DFT (r2SCAN) run on InGaZnO4 in the amorphous state, O atom (bonded to 2 In, 1 Ga and 1 Zn; 2.71 Å from the defect) at an O vacancy holding one H (charge -1; as H on metal; the missing O was bonded to 1 In, 1 Ga and 1 Zn; nearest metals Zn at 2.0 Å, In at 2.1 Å, Ga at 2.2 Å, Ga at 2.6 Å and Ga at 2.9 Å) (remark: such values missed their lab check; a learned potential made the glass; it may ionize in a larger cell; metals trap two of the electrons, and in HSE06 such forms are almost never as stable as charge +1) finished: quadrupole coupling C_Q of ¹⁷O = -1.77 MHz, field-gradient asymmetry η = 0.83